HSE predicts that N on O's site next to N on O's site in InGaZnO4 (space group P2/m) (Ga and Zn ordered in rows, charge +2, spin 1, on the O site with 2 Ga and 2 Zn at a mean 1.99 Å and the O site with 3 In and 1 Zn at a mean 2.12 Å, about C1 symmetry, nucleus: In with 5 O at 2.08 to 2.31 Å and 1 N at 2.22 Å, 2.22 Å from the atom with the most spin) (remark: the ground state is unsure) has a quadrupole coupling eQVzz/h of ¹¹⁵In of 154 MHz, a field-gradient asymmetry η of 0.58, a net spin on the atom (in its Voronoi cell) of 0.038 electrons, a net s spin on the atom (in its PAW sphere) of 0.016 electrons, a net p spin on the atom (in its PAW sphere) of 0.020 electrons and a net d spin on the atom (in its PAW sphere) of 0.012 electrons.
HSE predicts that the (Zn_In + Al_In) complex in bixbyite indium oxide (charge 0, spin 1/2, on the In site with 6 O at a mean 2.18 Å and the In site with 6 O at a mean 2.19 Å, about C1 symmetry, nucleus: In with 6 O at 2.13 to 2.35 Å, 2.35 Å from the atom with the most spin) (remark: a lower, rearranged state exists) has a quadrupole coupling eQVzz/h of ¹¹⁵In of 193 MHz, a field-gradient asymmetry η of 0.83, a net spin on the atom (in its Voronoi cell) of -0.005 electrons, a net s spin on the atom (in its PAW sphere) of -0.002 electrons, a net p spin on the atom (in its PAW sphere) of -0.004 electrons and a net d spin on the atom (in its PAW sphere) of -0.001 electrons.
PBEsol on HSE06 geometries gives the (In_Sn + In_Sn) complex in cassiterite (tin dioxide) (charge 0, spin 1, about Cs symmetry, nucleus: In with 6 O at 2.07 to 2.23 Å, part of the defect, 2.23 Å from the atom with the most spin) (remark: not a gapped ground state in this method) a quadrupole coupling eQVzz/h of ¹¹⁵In of -102 MHz and a net spin on the atom (in its Voronoi cell) of -0.004 electrons.